According to CCSD(T)-corrected RPA+rSE//r²SCAN+rVV10, dried amorphous SiO2 with strained, exposed Si sites, 1.4 free OH/nm² and adsorbed H2O (coverage 0.69 × 10¹⁴ cm⁻², molecular state) (remark: this method missed its lab check; one small patch, and a learned potential made the glass; the surface is metastable, as it has a lower form; at best metastable, as a reacted form is lower in r2SCAN+rVV10) has an adsorbate binding energy Eb (more negative = stronger binding) of -1.03 eV.
At the rev-vdW-DF2//r²SCAN+rVV10 level, the reaction GaCl2* + F* + HCl(g) → GaCl3* + HF(g) at the added Ga atom (originally bonded to 6 F) on GaF3(01-12) with an extra GaF3 formula unit (2.01 nm² surface cell) (remark: not checked against measurements) shows a ΔE_rxn for the ligand-uptake step of -0.10 eV.